Simulation summary

Pd12Au3Sb (P4/mmm), neutral Sb-on-Pd antisite defect (site 3 of 5), supercell of 32 atoms by DFT (r2SCAN) -> electronic density of states near the Fermi level (within about 0.4 eV) 0.810 states/eV per atom
HfPt9Sn2 (P4/mmm), Cu on the Pt site (site 3 of 4), 1 out of 36 by DFT-PBEsol -> electronic density of states near the Fermi level (within about 0.4 eV) 0.280 states/eV per atom
ScCoNiGa (F-43m), Hf on the Sc site, 1 out of 8 by DFT-PBEsol -> electronic density of states near the Fermi level (within about 0.4 eV) 0.663 states/eV per atom, spin polarization around the Fermi energy 1.52 %, maximum atom-resolved spin moment 0.534 μ_B
TiPt2Cu (P4/mmm), Zn on the Cu site, 1 out of 8 by BLYP -> electronic density of states near the Fermi level (within about 0.4 eV) 0.517 states/eV per atom
SrRu2GeP (I4mm) by DFT (LDA) -> electronic density of states near the Fermi level (within about 0.4 eV) 0.462 states/eV per atom
Hf2Pt9Sb (P4/mmm), neutral vacancy on the Pt sublattice (site 2 of 4), supercell of 24 atoms by DFT (r2SCAN) -> electronic density of states near the Fermi level (within about 0.4 eV) 0.384 states/eV per atom
Fe12ZnInGe2 (I4/mmm) by DFT (r2SCAN) -> electronic density of states near the Fermi level (within about 0.4 eV) 0.532 states/eV per atom, spin polarization around the Fermi energy -31.44 %, maximum atom-resolved spin moment 2.689 μ_B, ΔE_mix vs. P4/mmm Fe6ZnGe and P4/mmm Fe6InGe 9.910 meV atom⁻¹
GdPt2Si2 (P4/nmm) by optB86b-vdW+U+SOC -> electronic density of states near the Fermi level (within about 0.4 eV) 0.451 states/eV per atom, maximum atom-resolved spin moment 6.872 μ_B, maximum absolute m_orb over all atomic sites 0.007 μ_B
2H-niobium disulphide, Se on the S site, 1 out of 16 by DFT (r2SCAN) (remark: doubtful: the cells may differ in a second way, such as a distortion that only some of them made, so their differences needn't come from the stated change) -> electronic density of states near the Fermi level (within about 0.4 eV) 0.615 states/eV per atom
Hf2TiTe6, atomically thin sheet by hybrid DFT (HSE06) (remark: doubtful) -> electronic density of states near the Fermi level (within about 0.4 eV) 0.186 states/eV per atom
CaRu2C2 (I4/mmm), neutral Ca-on-Ru antisite defect, supercell of 25 atoms by r2SCAN+D3(BJ) -> electronic density of states near the Fermi level (within about 0.4 eV) 0.348 states/eV per atom
MgCu3Zn9 (P-1), neutral vacancy on the Cu sublattice (next to 2 Cu and 8 Zn), supercell of 26 atoms by DFT (r2SCAN) -> electronic density of states near the Fermi level (within about 0.4 eV) 0.245 states/eV per atom
enargite-type Cu3SbS4 by HISS -> electronic density of states near the Fermi level (within about 0.4 eV) 0.000 states/eV per atom
ordered Sn0.75Si0.75Ge0.5C (Cm) by MS2 -> electronic density of states near the Fermi level (within about 0.4 eV) 0.115 states/eV per atom
Ba8Sb5Te (I-4), neutral vacancy on the Ba sublattice (site 2 of 2), supercell of 28 atoms by hybrid DFT (HSE06) -> electronic density of states near the Fermi level (within about 0.4 eV) 0.685 states/eV per atom
PtIn2 (Fm-3m), Cd substituting for Pt, 12.5% Cd by MS0 -> electronic density of states near the Fermi level (within about 0.4 eV) 0.390 states/eV per atom